Calculated properties

YbIn2 (P63/mmc, hexagonal) was studied in r²SCAN, where its mean interband ε2 from 800 to 2500 nm equals 25.
Within r²SCAN, CaNi2P4 (Fddd, orthorhombic) is found to have a mean interband ε2 from 800 to 2500 nm of 19.
Within r²SCAN, Y6Zn5Si (Cmmm, orthorhombic) is found to have a mean interband ε2 from 800 to 2500 nm of 20.
Sc3NiGa3Sn2 (P-62m, hexagonal) was studied in r²SCAN, where its mean interband ε2 from 800 to 2500 nm equals 22.
Within r²SCAN, Zr2WZn (P4/mmm, tetragonal) is found to have a mean interband ε2 from 800 to 2500 nm of 33.
MnFe2SnN (P4/mmm, tetragonal) was studied in r²SCAN, where its mean interband ε2 from 800 to 2500 nm equals 25.
Within r²SCAN, Ni4Al3Si (R3, rhombohedral) is found to have a mean interband ε2 from 800 to 2500 nm of 20.
Within r²SCAN, TaPd5Zn (P4/mmm, tetragonal) is found to have a mean interband ε2 from 800 to 2500 nm of 11.
Within r²SCAN+rVV10, Ag2AuGeSe4 (I-4, tetragonal) is found to have a mean interband ε2 from 800 to 2500 nm of 7.7.
Within r²SCAN+rVV10, TlSb (C2/m, monoclinic) is found to have a mean interband ε2 from 800 to 2500 nm of 16.
Within r²SCAN, Ba2Mg4InSi3 (P-4m2, tetragonal) is found to have a mean interband ε2 from 800 to 2500 nm of 11.
Within r²SCAN, CaPt4Si2 (P42/mnm, tetragonal) is found to have a mean interband ε2 from 800 to 2500 nm of 30.
Y3Ga3Si2 (Cmcm, orthorhombic) was studied in r²SCAN, where its mean interband ε2 from 800 to 2500 nm equals 31.
Within r²SCAN, Zr2TaC3 (Pnma, orthorhombic) is found to have a mean interband ε2 from 800 to 2500 nm of 8.9.
CaPd14Bi (P4/mmm, tetragonal) was studied in r²SCAN, where its mean interband ε2 from 800 to 2500 nm equals 55.
Within r²SCAN, Y2MnCuC (P4/mmm, tetragonal) is found to have a mean interband ε2 from 800 to 2500 nm of 24.